Simulation summary

| Compound | Space group | System | Method | Average volume per atom [Å³ per atom] |
|---|---|---|---|---|
| trigonal ordered MoS0.5Se1.5 | P3m1, No. 156 | +3.6% uniaxial strain parallel to [0001] | PBE+D3(BJ) | 19.7 |